Computed values

Task: estimate the RPBE ΔSCF on r2SCAN+rVV10 geometries result for a surface Ta atom (bonded to 10 Ta, and to O and C of the adsorbate; 0.1 Å above the adsorbate-free surface's top heavy atom; one of 5 alike) beside reacted W(CO)6 (split into C5O5W (on Ta) and CO (on Ta)) on clean Ta(110) (surface concentration Γ = 0.81 nm⁻²) (remark: its lab check passed, but had no case like this; other products may be lower).
Answer: Ta 4f7/2 core-level binding energy (CLBE, Fermi-level reference, aligned to one measured peak) 22.26 eV and XPS chemical shift of Ta 4f7/2 from the substrate component 0.69 eV

Task: estimate the DD-PBE0 on HSE06 geometries result for a Pd-for-Ge substitution in argutite (GeO2) (charge -1, spin 1/2, about C2h symmetry, nucleus: O with 2 Ge at 1.84 to 1.86 Å and 1 Pd at 1.99 Å, 1.99 Å from the atom with the most spin, mean of 2 alike).
Answer: isotropic part of the ¹⁷O hyperfine tensor -30.5 MHz, ¹⁷O anisotropic HFCC A_aniso (A∥ = A_iso + 2A_aniso) -5.39 MHz, e²qQ/h for ¹⁷O 8.80 MHz and spin-up minus spin-down electron count in the atom's Voronoi cell 0.028 electrons

Q: What does LAK with a full core hole on r2SCAN geometries give for an O atom (of a hydroxyl; neighbours Zn at 2.12 Å (which has 5 O), In at 2.18 Å (5 O), In at 2.34 Å (6 O); H at 0.987 Å; 0.99 Å from the defect) at interstitial H (charge +1; as a hydroxyl; nearest metals In at 2.5 Å, Zn at 2.5 Å, In at 2.6 Å, In at 2.8 Å and In at 3.0 Å) in amorphous phase of In-Ga-Zn-O with 4:1:1 cation stoichiometry (remark: such values missed their lab check; a learned potential made the glass)?
A: The O K-edge XANES onset shift (same atom, with defect minus without) is 2.25 eV and the defect-induced shift of the same atom's O K-edge absorption centroid is 0.67 eV.

Task: estimate the DFT (r2SCAN) result for a Ta-for-Hf substitution adjacent to an O-site vacancy in ordered Hf0.5Zr0.5O2 [Pc, #7] (polar o-phase, (001) planes stacked Hf/Zr/Hf/Zr, q = +3, O site with 2 × d(Hf–O) of 2.13–2.25 Å and 2 × d(Zr–O) of 2.13–2.26 Å).
Answer: ⟨q_Bader⟩ over 2 O atoms at 1.7 Å from the defect centre -1.31 e, net Bader charge of one oxygen atom located 1.9 Å from the centre of the defect -1.27 e, ⟨q_Bader⟩ over 3 O atoms at 2.9 Å from the defect centre -1.32 e, net Bader charge of one zirconium atom located 2.9 Å from the centre of the defect 2.65 e, q_Bader(O) at 3.1 Å from the defect centre (mean of 2 atoms, lower-valued of 2 distinct sets there) -1.33 e and q_Bader(O) for one atom 3.1 Å from the defect center (higher of 2 distinct values at this distance) -1.28 e

Q: What does LAK on r2SCAN geometries give for an H atom (of a hydroxyl; nearest O at 0.978 and 1.76 Å; its O has In at 2.05 Å (which has 6 O), In at 2.12 Å (6 O)) at interstitial H (charge +1; as a hydroxyl; nearest metals Ga at 2.3 Å, In at 2.5 Å, Zn at 2.5 Å, In at 2.8 Å and In at 3.4 Å) in amorphous InGaZnO4 (remark: such values missed their lab check, which had only other elements; a learned potential made the glass; includes a lasting rearrangement of the glass)?
A: The ²H quadrupole coupling constant C_Q is 0.244 MHz and the electric-field-gradient (EFG) asymmetry η is 0.10.

Task: estimate the DFT (r2SCAN) result for a Zn atom (bonded to 4 O; 2.88 Å from the defect) at an O vacancy (charge +2; the missing O was bonded to 2 In and 1 Zn; nearest metals In at 2.2 Å, In at 2.3 Å, Zn at 2.5 Å, Zn at 2.9 Å and Ga at 3.5 Å) in amorphous phase of In-Ga-Zn-O with 2:1:2 cation stoichiometry (remark: such values missed their lab check; a learned potential made the glass; the sign means little, as η is near 1).
Answer: ⁶⁷Zn NMR quadrupolar coupling parameter C_Q 13.1 MHz and electric-field-gradient (EFG) asymmetry η 0.93

Task: estimate the DLPNO-CCSD(T)/CBS//B3LYP-D4 plus ωB97M-V/SMD solvation result for the hydrolysis of the Si-Si bond in SiH2(SiH3)-SiH3 (a cluster model of silicon) in aqueous solution (neat H₂O, direct path not via an adduct, 2 added explicit H₂O) (remark: this method missed its lab check; the change with temperature is unreliable).
Answer: log10 of the Eyring rate constant per bond (s⁻¹) in pure water at 80 °C -13.3 and log10 of the Eyring rate constant per bond (s⁻¹) in pure water at 160 °C -10.0

Q: What does DFT-PBEsol give for the band of the bend of OH bonded to Hf and Zr (the higher in wavenumber of 2 such; one mode per cell) at the reacting site after the step O-H* + HfCl4 → O-HfCl3* + HCl on hydroxylated (-111)-oriented monoclinic ZrO2 surface with 4.5 × 10¹⁴ bridging OH/cm² (1.3 nm² surface cell) (remark: not checked against measurements; the product may have lower forms)?
A: The IIR per cell (E ⊥ surface) is 26 km/mol.

Task: estimate the ωB97M-V/C-PCM//B3LYP-D4 result for the aqueous cleavage of the Si-B bond of SiH2(OH)-BH3⁻ (a cluster model of boron-doped silicon) by HF2⁻ with NH4⁺ (3 further explicit waters, etchant at 1 mol/L, its parts already together, direct path with no adduct) (remark: this method missed its lab check; the change with temperature is unreliable).
Answer: lg(k/s⁻¹) per bond from Eyring theory at 80 °C and c(preassociated etchant) = 1 mol/L -2.5

Q: What does ωB97M-V//ωB97X-D3(BJ) give for the gas-phase insertion Pt(MeCp)(CH3)3 + SiF2 → Pt(SiF2CH3)(MeCp)(CH3)2?
A: The Eckart transmission coefficient for the highest-energy transition state at 100 °C is 1, the Eckart transmission coefficient for the highest-energy transition state at 200 °C is 1, the Eckart transmission coefficient for the highest-energy transition state at 300 °C is 1 and the Eckart transmission coefficient for the highest-energy transition state at 400 °C is 1.

Q: What does optB88-vdW//rev-vdW-DF2 give for the reaction 1/2 [RhCl(CO)2]2(g) + 1/2 HCOOH(g) → Rh(s) + 1/2 CO2(g) + 2 CO(g) + HCl(g) (remark: this method missed its lab check, putting depositions too far uphill)?
A: The reaction free energy at 200 °C with each gas at 1 bar is -0.15 eV and the reaction free energy at 300 °C with each gas at 1 bar is -0.49 eV.

Task: estimate the r2SCAN ΔSCF result for a Ga atom (neighbours O at 1.82, 1.85, 1.85 and 2.00 Å; nearest metal Zn at 2.83 Å; 1.77 Å from the defect) at an O vacancy (charge +2; the missing O was bonded to 1 In, 1 Ga and 1 Zn; nearest metals Ga at 1.8 Å, Zn at 2.1 Å, In at 2.4 Å, Zn at 3.3 Å and In at 3.4 Å) in amorphous phase of In-Ga-Zn-O with 5:1:3 cation stoichiometry (remark: not checked against measurements; a learned potential made the glass; without the cell's charged background, about 0.2 eV higher per unit of positive charge).
Answer: Ga 2p core-level shift (CLS) from the mean Ga binding energy in the pristine film 0.35 eV